First-principles data

zincblende ZnSe (-1.5% (110) biaxial strain) was studied in GGA-PBEsol (remark: doubtful), where its ε(0) equals 10.1. When unstrained ZnSe (cubic, F-43m) is measured, the static permittivity is 9.1 (300 K).

ordered CuIn0.5Ga0.5O2 in P-3m1 was studied in GGA-PBEsol (remark: doubtful), where its ε(0) equals 10.1.

Within LDA, GaAlO3 in R32 is found to have an ε(0) of 11.9.

Ba3SrTe4 in Pm-3m (+2% uniaxial strain along [110], other dimensions held) was studied in GGA-PBEsol, where its ε(0) equals 13.7.